Computed values

Formula	Space group	System	Method	Remark	Result
dangling bond on a Ga atom back-bonded to two Sb and one O, near the interface between Al2O3 and GaSb(001) terminated by Ga	-	0.2 Å into the GaSb from interface 1, the upper cation-terminated (001) face of GaSb against Al2O3, total charge 0, reaction: Ga• + HF → Ga-F + H	RPBE	one path at one site in one model; the released atom ends up bonded, not free; an end point may not be fully relaxed; a higher saddle may be missing; more than one step, with one saddle converged; not checked against measurements	E_TS relative to neutral DB + HF(g) 1.24 eV
bare monoclinic HfO2(-111)	-	reaction TaCl5 → TaCl4* + Cl* (dissociative adsorption), lateral cell size 1.31 nm²	r2SCAN+rVV10	-	TS bond length of the new Ta-O bond 1.84 Å; TS bond length of the new Cl-Hf bond 2.46 Å; TS bond length of the scissile Ta-Cl bond 3.35 Å
silicon dangling bond with two Si neighbors and one O neighbor, near the interface of a HfO2/SiO2 bilayer on Si(001)	-	0.6 Å into the Si from interface 1, the upper (001) face of Si against SiO2, total charge +1, reaction: Si-H → bare Si + H in a nearby bond	HISS	one path at one site in one model; the products have a lower arrangement; the same calculation in HSE06 missed its lab check	reverse energy barrier 0.68 eV
reaction Al(dmap)(CH3)* → Al(dmap)* + CH3* on Al/Cu-terminated η2-CuAl(001) (axes b < c < a)	-	dmap: 1-dimethylamino-2-propoxide	harmonic transition-state theory on RPBE//rev-vdW-DF2	the barrier may be too low, as DFT didn't follow the whole path	log₁₀ of the forward rate constant k_f (s⁻¹) at 200 °C 4.6; log₁₀ of the forward rate constant k_f (s⁻¹) at 300 °C 6.0; log₁₀ of the forward rate constant k_f (s⁻¹) at 400 °C 7.0; log10 k_b (s⁻¹ per site, unit coverages) at 300 °C 4.5
amorphous In-Ga-Zn oxide (In:Ga:Zn = 1:1:2)	-	O atom (bonded to 2 In and 1 Ga; to 1 In, 1 Ga and 1 Zn without the defect; 3.98 Å from the defect) at an O vacancy (charge +2; the missing O was bonded to 2 In and 2 Zn; nearest metals Zn at 2.3 Å, In at 2.3 Å, In at 2.4 Å, Zn at 2.9 Å and Zn at 3.2 Å)	HSE06 on r2SCAN geometries	such values missed their lab check; a learned potential made the glass; includes a lasting rearrangement of the glass; the sign means little, as η is near 1	¹⁷O quadrupole coupling C_Q (eQV_zz/h) -4.58 MHz
tetragonal Ti2CN	I41/amd	vacancy-mediated migration of Mn, alloy with ordered site occupancy, diffusing atom at a Ti lattice site, forming a pair with a missing Ti atom	r2SCAN	not checked against measurements; activation energies built on it missed their lab check	3D migration barrier 4.11 eV; highest transition-state energy among the impurity hops, referenced to the ground-state impurity–vacancy complex 2.74 eV
indium phosphide (InP)	-	Ag incorporated on the In sublattice, total spin moment of 2 μB in the 0 charge state and 1 μB in the -1 charge state	DD-r2SCAN	from an extrapolated curve; such barriers missed their lab check, and real ones can be far lower	electron capture barrier E_b (classical, CCD, initial charge state q = 0) 1.85 eV; ΔE_b for hole capture, q = -1 (classical, from potential energy curves along the configuration coordinate) 0.27 eV
vapor-phase ligand metathesis of NiCl2 with GeH4 giving NiHCl and GeH3Cl	-	-	ωB97X-D3(BJ)	-	Δ‡S at 298 K and 1 bar (triplet path, vs. separated reactants) -115.2 J/(mol K); zero-point energy contribution to the activation enthalpy relative to the separated reactants on the triplet pathway 1.9 kJ mol⁻¹
monoclinic ZrO2	P21/c	Al–Cl defect pair (Al_Zr–Cl_O), net charge 0, at the O lattice position having 3 Zr atoms 2.05 to 2.16 Å away	r2SCAN	-	net atomic charge from Bader analysis for one O atom 4.0 Å from the center of the defect -1.31 e; net atomic charge from Bader analysis for one O atom 5.1 Å from the center of the defect -1.35 e; net atomic charge from Bader analysis for one O atom 5.3 Å from the center of the defect -1.35 e; net atomic charge from Bader analysis for one O atom 5.4 Å from the center of the defect -1.34 e
cubic C	Fd-3m	substitutional Ba, defect charge -2, carrier-phonon scattering not included	r2SCAN + T-matrix and Boltzmann transport	this method missed its lab check on dopants that give free carriers; rough, as it's largely extrapolated to long waves	lattice thermal conductivity (LTC) with 1 × 10^21 defects/cm^3 at T = 300 K 81.7 W/(m·K)
adatom of nitrogen on the NiAl(100) surface terminated by aluminum atoms	-	N coverage 10.6 atoms/nm² (7 per cell), most weakly bound adatom at its most stable site, the rest staying adsorbed	rev-vdW-DF2	-	perpendicular height of nitrogen measured from the outermost atoms of the clean surface 0.62 Å; N–Al NN distance 1.85 Å; N–Ni NN distance 2.13 Å; nearest-neighbor N–N distance between this atom and the rest of the layer 2.98 Å; N Bader charge -2.14 e
product complex of Zr(N(CH3)2)4 + HCl → Zr(N(CH3)2)3Cl + HN(CH3)2 (gas-phase protolysis)	-	calculated as a singlet	ωB97M-V//ωB97X-D3(BJ)	not checked against measurements	relative enthalpy ΔH at 298 K (isolated reactants taken as zero) -184.7 kJ mol⁻¹
a Ge dangling bond (backed by three Ge) with N in place of the Ge near the interface of GeO2 on Ge(001)	-	1.5 Å into the Ge from interface 2	r2SCAN	one site in one model; not checked against measurements	passivation reaction energy (negative if exothermic) exchanging atoms with N2 molecules and Ge (Fermi level at mid-gap of Ge) 0.06 eV
isolated Mn adatom on Mo(110) under 1.5% biaxial compressive strain	-	-	PBEsol	not checked against measurements	lowest hopping diffusion barrier 0.305 eV
reaction Pt(MeCp)* + O* → Pt* + cyclo[C(CH3)(O)CHCHCHCH]* on Pt(111)	-	-	harmonic transition-state theory on r2SCAN+rVV10//rev-vdW-DF2	the same calculation in rev-vdW-DF2 missed its lab check on barriers; the saddle is only one stage's, and another may be higher; the barrier may be too low, as DFT didn't follow the whole path; DFT didn't follow the whole path	log10 of the forward rate constant in site⁻¹ s⁻¹ at 200 °C and unit coverages -3.9; log10 of the forward rate constant in site⁻¹ s⁻¹ at 300 °C and unit coverages -1.3; log10 of the forward rate constant in site⁻¹ s⁻¹ at 400 °C and unit coverages 0.5; log10 k_b (s⁻¹ per site, unit coverages) at 300 °C 2.8
gas-phase reaction Ru(C2H5)Cp(CO)2 + Si(NH2)4 → Ru(C2H5)(NH2)(CO)2 + Si(NH2)3(cyclo[CHCHCHCHCH])	-	second reactant: a molecular model of an amino group; surface modeled: silicon nitride	ωB97X-D3(BJ)	-	Ru-N distance (new bond, first product) 1.96 Å; Mayer bond index for the Ru-N bond formed in the first product 0.88; charge on Ru in the first product from Hirshfeld population analysis 0.35 e; length of the newly formed Si–C bond in the second product 1.91 Å; BO_Mayer(Si–C) of the new bond in product 2 0.92; Hirshfeld charge of the silicon atom in the second product 0.45 e
I-covered Ru(10-10) at a coverage of 13.1 I atoms/nm², starting from the clean surface	-	reaction HI(g) → I(surface) + 1/2 H2(g), A = 0.92 nm² per surface cell	RPBE//r2SCAN+rVV10	r2SCAN+rVV10 missed its lab check; a rebuilt layer, which a real surface needn't reach; its electronic state is in doubt; r2SCAN+rVV10's magnetism here may be an artefact	coverage-averaged reaction energy, 0 → this coverage -0.56 eV
aqueous-phase scission of the silicon–germanium bond in SiH(OH)2-GeH3 (a molecular model for SiGe) by the NH2O⁻ ion	-	3 additional explicit H₂O, etchant at 1 mol L⁻¹, associative reaction path	ωB97M-V/SMD//B3LYP-D4	this method missed its lab check; ωB97M-V's barriers for Ge and SiGe are far above those from measured etch rates	largest free energy barrier at 25 °C measured from the reactants or any preceding minimum 41.5 kJ mol⁻¹; log10 k (Eyring, per bond, k in s⁻¹, 25 °C, 1 M etchant) 5.5
bare Co(0001)	-	ordered monolayer of the alcohol C12H26O (R-OH → RO* + ½ H2, R = dodecyl)	BEEF-vdW on rev-vdW-DF2 geometries	this kind of calculation missed its lab check	energetically most favorable coverage on a per-molecule basis (out of 3.81, 4.76 and 5.44) 3.81 molecules/nm²
clean (110)-oriented GaAs surface	-	C atom (bonded to 3 H and N; one of 8 alike) of intact adsorbed Ti(NMe2)4, surface coverage 0.74 nm⁻²	PBEsol ΔSCF on r2SCAN+rVV10 geometries	not checked against measurements	core-level C 1s binding-energy shift relative to C bonded to 3 H and N in gaseous Ti(NMe2)4, a mean over 8 such atoms 0.31 eV
P at the Ru(0001)/TiN(001) coincidence interface	-	on the highest-compression Ru site, 1 solute per 1.01 nm², 16:11 surface-cell ratio, 4.3° in-plane rotation, TiN under 3.1% and -0.2% strain	r2SCAN	not checked against measurements; an idealized interface, with no sites tried inside the TiN	segregation energy from substitutional solution in bulk ruthenium (negative when the solute is bound) -0.91 eV
near-interface H interstitial at coherently strained In0.5Ga0.5As on InP(001)	-	in In0.5Ga0.5As, 3.1 Å from interface 1, +1 charge state attached to 1 As, -1 charge state attached to 1 Ga	HSE06	one site in one model; one charge is only metastable; this method missed its lab check	E(+1/0) − E_V, with E_V of In0.5Ga0.5As 1.10 eV; depth of the (+1/0) level below the In0.5Ga0.5As conduction band minimum -0.59 eV; E(+1/0) − E_V, with E_V of InP 1.57 eV; depth of the (+1/0) level below the InP conduction band minimum -0.25 eV; E(+1/-1) − E_V, with E_V of In0.5Ga0.5As 0.75 eV; depth of the (+1/-1) level below the In0.5Ga0.5As conduction band minimum -0.23 eV
orthorhombic rhodium silicide (RhSi)	Pnma	vacancy-mediated migration of Cu, substitutional on the Rh site, paired with a Rh vacancy, b < a < c setting, chemical potentials limited by the elemental phases or spontaneous vacancy formation, competing compounds neglected	r2SCAN	this method missed its lab check; an upper bound; diffusion in real samples may be far faster	E_a for diffusion, equilibrium c_v, Rh-rich 5.60 eV; E_a for diffusion, equilibrium c_v, Si-rich 3.90 eV
hexagonal GeO2	-	N–H defect pair (N_O–H_i), charge +1, spin 1/2, about C1 symmetry, nucleus: N with 1 H at 1.04 Å and 2 Ge at 1.91 to 1.92 Å, part of the defect and with the most spin	PBEsol on HSE06 geometries	-	isotropic ¹⁴N hfcc 25.4 MHz; nitrogen-14 anisotropic hyperfine parameter (A∥ − a)/2 36.7 MHz; ¹⁴N quadrupole coupling constant e²qQ/h 2.39 MHz; net spin within the atom's Voronoi cell 0.728 electrons
SiBr2Cl* → SiBrCl* + Br* on the Mo/Si-terminated (110) surface of tetragonal MoSi2	-	-	harmonic transition-state theory on r2SCAN+rVV10//rev-vdW-DF2	the same calculation in rev-vdW-DF2 missed its lab check on barriers	log₁₀ of the forward rate constant k_f (s⁻¹) at 200 °C 10.6; log₁₀ of the forward rate constant k_f (s⁻¹) at 300 °C 11.0; log₁₀ of the forward rate constant k_f (s⁻¹) at 400 °C 11.2; log10 k_b (s⁻¹ per site, unit coverages) at 300 °C 8.7
a-InZnO (In:Zn = 1:1)	-	O atom (bonded to 2 In and 1 Zn; 3.49 Å from the defect) at interstitial H (charge -1; as H on metal; nearest metals Zn at 1.6 Å, Zn at 1.6 Å, In at 2.9 Å, In at 2.9 Å and In at 3.2 Å)	HSE06 on r2SCAN geometries	such values missed their lab check; a learned potential made the glass; usually not the lowest form at this charge; includes a lasting rearrangement of the glass	¹⁷O quadrupole coupling C_Q (eQV_zz/h) 5.71 MHz
alpha-quartz SiO2	P3221	Hf–Na defect pair (Hf_Si–Na_i), total spin moment of 1 μB in the 0 charge state and 0 μB in the -1 charge state	HISS	one charge is never the lowest (negative U); this method missed its lab check	transition level ε(0/-1) measured from the VBM 6.73 eV; transition level ε(0/-1) measured down from the CBM 2.24 eV
nickel silicide (NiSi2)	-	A-type step on the (111) surface, Fm-3m fluorite type, unreconstructed surface, step height of one layer	r2SCAN+rVV10 on rescaled PBEsol geometries	this method missed its lab check	line energy of an isolated step (extrapolated from terraces 5.5 to 15.4 Å wide) 200.7 meV/Å
vacant O site near the boundary between non-crystalline HfO2 and non-crystalline SiO2 (model 2)	-	0.3 Å into the amorphous HfO2 from interface 1, total charge 0, reaction: the O vacancy + H2 → 2 H on its cations	HISS + transition-state theory with a kT/h prefactor	one path at one site in one model; the H2 is bound to the site; may include a change elsewhere in the stack; not checked against measurements	log10 of the ZPE-corrected reverse rate constant in s⁻¹ at 125 °C -7.1; log10 of the ZPE-corrected reverse rate constant in s⁻¹ at 400 °C 1.3
Hf(NMe2)4 adsorbed on bare Nb(110)	-	coverage 0.81 per nm², intact	vdW-DF2	the same calculation in r2SCAN+rVV10 missed its lab check	adsorption energy, defined as E(adsorbate/surface) − E(surface) − E(free adsorbate) -1.56 eV
sapphire (Al2O3)	-	Ga–Ga defect pair (Ga_Al–Ga_Al), charge +1, spin 1/2, about C1 symmetry, nucleus: Al with 6 O at 1.82 to 1.99 Å, 1.86 Å from the atom with the most spin	DD-PBE0 on HSE06 geometries	-	²⁷Al nuclear quadrupole coupling constant (NQCC) -2.82 MHz; net spin within the atom's Voronoi cell -0.010 electrons
bare WC(0001), ending in W	-	ordered monolayer of the phosphonic acid C12H27O3P (R-PO(OH)2 → RPO3H* + ½ H2, R = dodecyl), 3.42 molecules per nm², 1 per cell	optB88-vdW on rev-vdW-DF2 geometries	not checked against measurements; noisy by about 0.05 eV	work function of the surface without the monolayer 5.08 eV